Simulation summary

| Crystal | Space group | System | Method | Remark | Result |
|---|---|---|---|---|---|
| Si | - | In–C defect pair (In_Si–C_Si), lowest-energy configuration for each charge state | HSE06 | - | relaxation volume (charge 0) -12.3 Å³; slope of the formation energy with tensile biaxial strain in the (001) plane (charge 0, minimum over orientations) 62 meV/%; slope of the formation energy with tensile biaxial strain in the (001) plane (charge 0, maximum over orientations) 111 meV/%; slope of the formation energy with tensile strain under uniaxial stress along [110] (charge 0, minimum over orientations) 14 meV/%; slope of the formation energy with tensile strain under uniaxial stress along [110] (charge 0, maximum over orientations) 89 meV/% |
| monoclinic HfO2 | P2_1/c, #14 | Cr-for-Hf substitution, spin magnetic moments of 1 and 2 μB in charge states +1 and 0, respectively | r²SCAN | - | mass-weighted displacement ΔQ between the charge states (+1/0) 2.71 amu^½ Å; largest displacement of an atom between the charge states (+1/0) 0.18 Å |
| one Sc atom on suspended single-layer 1H-WS2 with two vertically aligned S vacancies, one per face | - | adsorbed state, 79-atom supercell of the sheet | HSE06+rVV10 on r2SCAN+rVV10 geometries | - | highest filled level relative to the vacuum (on the atom's side) -5.09 eV; lowest empty level relative to the vacuum (on the atom's side) -3.90 eV |
| (0001) face of beta-Si3N4 carrying 6.0 NH2 and 6.0 NH groups per square nanometer | - | etch step (*N)2(*NH)ZrF + HF(g) + H2O(g) → (*N)2ZrF2···*NH2 + H2O(g) (HF adding across the Zr-N back bond (to *NH), with H2O as the proton's relay; Zr in place of the reacting Si atom; the site also has a dative bond to *NH), computational cell spanning 1.50 nm² in the surface plane | transition-state theory on HSE06-D3(BJ)//r2SCAN+rVV10 | r2SCAN+rVV10 missed its lab check on barriers | log10 of the rate constant of crossing the barrier in s⁻¹ (from the adsorbed state, 25 °C) 6.8; log10 of the rate constant of crossing the barrier in s⁻¹ (from the adsorbed state, 250 °C) 9.4; log10 of the rate constant of crossing the barrier in s⁻¹ (from the adsorbed state, 600 °C) 10.7 |
| the gas-phase ion-pair formation e⁻ + TeHPh → TePh⁺ + H⁻ + e⁻ | - | - | r2SCAN-D4//ωB97X-D3(BJ) | not checked against measurements | thermochemical threshold energy at 0 K 9.69 eV |
| polar Pca2₁ Hf0.5Zr0.5O2 containing Gd on 6.25% of cation sites together with compensating O-site vacancies on 1.56% of O sites | - | (001)-oriented film, ε = +2% (biaxial), one Hf15Zr15Gd2O63 special quasirandom structure, monodomain, x1 along the long cell axis, x3 along P referenced to fluorite | LDA | not checked against measurements | elastic constant C11 307 GPa; elastic constant C22 363 GPa; elastic constant C33 338 GPa; elastic constant C23 114 GPa; elastic constant C13 99 GPa; elastic constant C12 107 GPa |
| an α-In2Se3-type monolayer of In2S3 | - | at -2% biaxial strain, in a form with sixfold metals and the middle anion moved along a lattice vector, on the polar form's lattice | LDA | not checked against measurements | energy relative to the polar form -105.86 meV per 5-atom cell |
| ion-pair production in the gas phase (e + C6F14 → CF3CF2CF2CF2CF2CF2⁺ + F⁻ + e) | - | parent molecule: perfluorohexane | B2GP-PLYP-D3(BJ)//ωB97X-D3(BJ) | not checked against measurements | thermochemical threshold energy at 0 K 10.79 eV |
| geminally hydroxylated α-quartz SiO2(0001) (9.7 silanols per nm²) after 9.7 OH per nm² have been replaced with Cl | - | simulation cell with a 1.44 nm² cross-section parallel to the surface | r2SCAN+rVV10 | a rebuilt layer, which a real surface needn't reach | shift of the vacuum level from the unmodified surface (against the potential deep in the slab) 0.38 eV |
| HfSiO4 with an amorphous structure | - | reaction Hf-O + H2O → Hf-OH + H-O of one molecule with one Hf-O bond, one representative bond of length 2.24 Å between the attacked Hf (bound to 6 O) and the departing O (bound to 1 Si and 2 Hf, at 104° and 127° to the bond) | r2SCAN on r2SCAN+rVV10 geometries | not checked against measurements; a learned potential made the glass; other bonds change too; the search is unsure in glasses with a metal | energy of the molecule beside the bond before it reacts (relative to the free gas and the empty glass) -0.64 eV |
| a-InZnO (In:Zn = 1:1) | - | Zn atom (bonded to 4 O; 3.92 Å from the defect) at interstitial H (charge -1; as H on metal; nearest metals Zn at 1.7 Å, Zn at 1.8 Å, In at 2.8 Å, Zn at 2.9 Å and Zn at 3.1 Å) | r²SCAN | such values missed their lab check; a learned potential made the glass; usually not the lowest form at this charge | quadrupole coupling C_Q of ⁶⁷Zn 24.8 MHz; field-gradient asymmetry η 0.62 |
| interstitial H near the Al2O3/Si(001) interface | - | 0.2 Å into the Si from interface 2, the lower (001) face of Si against Al2O3, bonded to 1 O at charge +1, bonded to 1 Si at charge -1 | HISS | one site in one model; the same calculation in HSE06 missed its lab check | effective correlation energy U (charge 0) -0.42 eV |
| a-InGaZnO (In:Ga:Zn = 1:1:4) | - | O atom (neighbours Zn at 1.93 Å (which has 2 O), Zn at 2.05 Å (4 O), In at 2.14 Å (5 O), In at 2.15 Å (5 O); 3.14 Å from the defect) at an O vacancy (charge 0; the missing O was bonded to 1 In and 3 Zn; nearest metals Zn at 1.5 Å, Zn at 1.7 Å, Zn at 1.8 Å, In at 2.3 Å and Zn at 3.3 Å), broadening width 1 eV, energies corrected to reproduce the experimental peak in ZnO | LAK with a full core hole on r2SCAN geometries | such values missed their lab check; a learned potential made the glass | onset of the O K-edge absorption (where the cross-section reaches 0.25 Mb) 531.48 eV; centroid of the O K-edge absorption (over 528 to 548 eV) 538.69 eV; peak energy of the O K-edge absorption (1st of 3 peaks) 533.6 eV; peak energy of the O K-edge absorption (2nd of 3 peaks) 538.5 eV; peak energy of the O K-edge absorption (3rd of 3 peaks) 545.5 eV |
| cubic BAs | - | Mo-for-B substitution | HSE06 | - | zero phonon line (electron capture at charge +1) 1.23 eV; relaxation energy (electron capture at charge +1) 0.08 eV; mean phonon energy (electron capture at charge +1) 53 meV; lower bound on the Huang Rhys factor (electron capture at charge +1) 1.5; classical barrier to nonradiative capture (electron capture at charge +1) 4.01 eV; emission peak if radiative (electron capture at charge +1) 1.15 eV |
| reaction cyclo[CH(CH(CH3)2)CH2CH2CH(CH3)CH2CH2]* → cyclo[C(CH(CH3)2)CH2CH2CH(CH3)CH2CH2]* + H* on Ru(10-11) | - | - | harmonic transition-state theory on RPBE//rev-vdW-DF2 | a lower path, on which other bonds change too, may exist; the reactant is unbound in this method, so this means little | log10 of the forward rate constant in s⁻¹ (200 °C) -4.5; log10 of the forward rate constant in s⁻¹ (300 °C) -1.5; log10 of the forward rate constant in s⁻¹ (400 °C) 0.6 |
| Cl-covered Mo(100) at a coverage of 15.2 Cl atoms/nm², starting from the clean surface | - | reaction Cl(g) → Cl(surface), simulation cell with a 0.79 nm² cross-section parallel to the surface | rev-vdW-DF2//r2SCAN+rVV10 | r2SCAN+rVV10 missed its lab check; a rebuilt layer, which a real surface needn't reach; r2SCAN+rVV10's magnetism here may be an artefact | mean reaction energy (from zero up to this coverage) -3.57 eV |
| an extra Mo atom in amorphous Ni60Nb40 | - | relaxed from the largest voids, mean over sites | RPBE on r2SCAN geometries | not checked against measurements; a learned potential made the glass; some hops end in hardly any well | solution energy at the easiest hop's saddle (against bulk Mo) 2.26 eV |
| amorphous InGaZnO4 of low density (4.75 g/cm³) | - | Zn atom (bonded to 3 O; 2.54 Å from the defect) at interstitial H (charge -1; as a hydroxyl; nearest metals Zn at 2.4 Å, In at 2.5 Å, Zn at 2.5 Å, Zn at 2.9 Å and Ga at 3.1 Å) | HSE06 on r2SCAN geometries | such values missed their lab check; a learned potential made the glass; metals trap two of the electrons, and in HSE06 such forms are almost never as stable as charge +1 | quadrupole coupling C_Q of ⁶⁷Zn -53.1 MHz |
| reaction Sc(MeCp)2* → Sc(MeCp)* + (MeCp)* on Al/Sc-terminated Al3Sc(111) | - | - | optB88-vdW//rev-vdW-DF2 | the same calculation in rev-vdW-DF2 missed its lab check; DFT didn't follow the whole path | activation barrier from the adsorbed reactant 0.54 eV |
| amorphous In-Ga-Zn oxide (In:Ga:Zn = 1:1:2) | - | Zn atom (bonded to 4 O; to 5 O without the defect; 2.04 Å from the defect) at an O vacancy (charge +2; the missing O was bonded to 1 In and 3 Zn; nearest metals Zn at 2.0 Å, Zn at 2.0 Å, Zn at 2.3 Å, In at 2.4 Å and In at 3.3 Å) | HSE06 on r2SCAN geometries | such values missed their lab check; a learned potential made the glass; includes a lasting rearrangement of the glass | quadrupole coupling C_Q of ⁶⁷Zn 30.7 MHz |
| bare W(110) slab | - | HfCl4 adsorbed on a full inhibitor layer of methanesulfonic acid (bound by MeSO3H → CH3SO3* + ½ H2; 6.1 per nm²), less one molecule per cell,, 1.48 nm² surface unit cell, gas-phase pressure of 10 Pa | transition-state theory on r2SCAN+rVV10 | not checked against measurements; with estimated vibrations | log10 of the equilibrium fractional coverage by the intact molecule, ignoring reactions (250 °C) -2.4 |
| AlN | - | As-for-Al substitution, charge state -2 | r²SCAN | such values missed their lab check | initial-state N 1s binding-energy shift from the perfect crystal (mean over 2 atoms 2.0 Å from the defect's centre) -0.76 eV; initial-state N 1s binding-energy shift from the perfect crystal (one atom 2.5 Å from the defect's centre) -1.79 eV; initial-state N 1s binding-energy shift from the perfect crystal (one atom 2.9 Å from the defect's centre) -2.71 eV; initial-state N 1s binding-energy shift from the perfect crystal (one atom 3.2 Å from the defect's centre) -0.78 eV; initial-state N 1s binding-energy shift from the perfect crystal (one atom 3.3 Å from the defect's centre) -0.79 eV; initial-state N 1s binding-energy shift from the perfect crystal (mean over 2 atoms 4.6 Å from the defect's centre) -1.12 eV |
| a-InGaZnO (In:Ga:Zn = 10:1:1) | - | O atom (bonded to 4 In; 2.52 Å from the defect) at interstitial H (charge +1; as a hydroxyl; nearest metals In at 2.5 Å, In at 2.7 Å, Zn at 2.7 Å, In at 2.9 Å and In at 3.1 Å) | LAK on r2SCAN geometries | such values missed their lab check; a learned potential made the glass | quadrupole coupling C_Q of ¹⁷O 1.54 MHz |
| parallel bilayer of HfSe2 on GaSe with its upper layer shifted 5/12 of the cell's long diagonal from AbbA AbC stacking | - | sites lettered from the bottom, anions in capitals, strained to a common lattice, AbbA BcA is at 1/3 | r2SCAN+rVV10 | not checked against measurements | energy relative to AbbA BcA stacking 9.56 meV per unit cell; interlayer spacing between the facing atomic planes 3.279 Å; electrostatic potential step (vacuum above minus below) -50.3 mV |